DFT results

[DFT (r2SCAN)] wurtzite gallium nitride, gallium vacancy adjacent to a cadmium substitutional on gallium (V_Ga–Cd_Ga), net spin 3 μB at charge -1 and 2 μB at charge -2 (remark: the spin is unsure; the pair isn't bound at some charges; this method missed its lab check): charge-state transition level (-1/-2) referenced to the VBM = 1.25 eV, charge-state transition level (-1/-2) under the CBM = 1.11 eV